Simulation summary

* initially unpassivated ZrN(100) with fluorine adsorbed to an areal density of 4.8 atoms/nm², removal of one surface atom as ZrF(g), 0.84 nm² cell: r2SCAN+rVV10 (remark: not checked against measurements; an upper bound) ΔE_removal at the most favorable site found, with any ligands drawn from the surface 8.19 eV
* Br adsorbed on clean Rh(111), coverage 5.4 nm⁻², removal of one surface atom as RhBr3(g), 0.75 nm² cell: RPBE//r2SCAN+rVV10 (remark: not checked against measurements; an upper bound; r2SCAN+rVV10's magnetism here may be an artefact) ΔE_removal at the most favorable site found, with any ligands drawn from the surface 5.51 eV
* F adsorbed on clean Au(111), coverage 6.9 nm⁻², removal of one surface atom as AuF3(g), 0.87 nm² cell: r2SCAN+rVV10 (remark: not checked against measurements; a rebuilt layer, which a real surface needn't reach; an upper bound) ΔE_removal at the most favorable site found, with any ligands drawn from the surface 3.53 eV
* initially bare m-WO3(001) after adsorption of 3.7 HBr/nm², removal of one surface atom as H2O(g), 1.08 nm² cell: rev-vdW-DF2//r2SCAN+rVV10 (remark: not checked against measurements; an upper bound) ΔE_removal at the most favorable site found, with any ligands drawn from the surface 2.09 eV
* initially clean Ge(100)-p(2×2) with buckled dimers after adsorption of 4.7 I atoms per nm², removal of one surface atom as GeI2(g), 1.28 nm² cell: RPBE//r2SCAN+rVV10 (remark: not checked against measurements; an upper bound) ΔE_removal at the most favorable site found, with any ligands drawn from the surface 1.79 eV
* initially bare Nb(110), after adsorbing 26.1 F per nm², removal of one surface atom as NbF4(g), 0.92 nm² cell: RPBE//r2SCAN+rVV10 (remark: not checked against measurements; a rebuilt layer, which a real surface needn't reach; an upper bound) ΔE_removal at the most favorable site found, with any ligands drawn from the surface 1.24 eV
* diamond(111), with one H on each top C atom, after replacing 9.1 H per nm² by F, removal of one surface atom as CF(g), 0.88 nm² cell: rev-vdW-DF2//r2SCAN+rVV10 (remark: not checked against measurements; an upper bound) ΔE_removal at the most favorable site found, with any ligands drawn from the surface 9.54 eV
* O adsorbed on clean Pd(111), coverage 5.1 nm⁻², removal of one surface atom as Pd(g), 0.79 nm² cell: RPBE//r2SCAN+rVV10 (remark: not checked against measurements; a rebuilt layer, which a real surface needn't reach; an upper bound; its electronic state is in doubt; r2SCAN+rVV10's magnetism here may be an artefact) ΔE_removal at the most favorable site found, with any ligands drawn from the surface 3.52 eV
* initially bare m-HfO2(-111) after adsorption of 10.7 HBr/nm², removal of one surface atom as HfBr4(g), 1.31 nm² cell: HSE06//r2SCAN+rVV10 (remark: not checked against measurements; a rebuilt layer, which a real surface needn't reach; an upper bound) ΔE_removal at the most favorable site found, with any ligands drawn from the surface 2.25 eV
* surface obtained by adsorbing 2.7 HBr per nm² on bare a-Al2O3, removal of one surface atom as AlBr3(g), 1.11 nm² cell: r2SCAN+rVV10 (remark: not checked against measurements; a rebuilt layer, which a real surface needn't reach; an upper bound; one patch of a glass that a learned potential made) ΔE_removal at the most favorable site found, with any ligands drawn from the surface 7.20 eV
* initially bare cubic TaN(100), after replacing 2.6 N per nm² by 2 O each, removal of one surface atom as NO(g), 0.77 nm² cell: rev-vdW-DF2//r2SCAN+rVV10 (remark: not checked against measurements; a rebuilt layer, which a real surface needn't reach; an upper bound; r2SCAN+rVV10's magnetism here may be an artefact; the starting surface has a lower form) ΔE_removal at the most favorable site found, with any ligands drawn from the surface 7.70 eV
* initially bare InP(110), after adsorbing 16.3 O per nm², removal of one surface atom as InO(g), 1.47 nm² cell: rev-vdW-DF2//r2SCAN+rVV10 (remark: not checked against measurements; a rebuilt layer, which a real surface needn't reach; an upper bound) ΔE_removal at the most favorable site found, with any ligands drawn from the surface 7.31 eV
* tetragonal SrTiO3(001) with SrO termination, initially bare, after exchange of 5.0 O/nm², each for 2 F, removal of one surface atom as TiF4(g), 1.21 nm² cell: rev-vdW-DF2//r2SCAN+rVV10 (remark: not checked against measurements; a rebuilt layer, which a real surface needn't reach; an upper bound) ΔE_removal at the most favorable site found, with any ligands drawn from the surface 6.75 eV
* previously adsorbate-free (110) face of GaAs loaded with 8.9 HCl per square nanometer, removal of one surface atom as GaCl3(g), 1.35 nm² cell: rev-vdW-DF2//r2SCAN+rVV10 (remark: not checked against measurements; a rebuilt layer, which a real surface needn't reach; an upper bound) ΔE_removal at the most favorable site found, with any ligands drawn from the surface 0.85 eV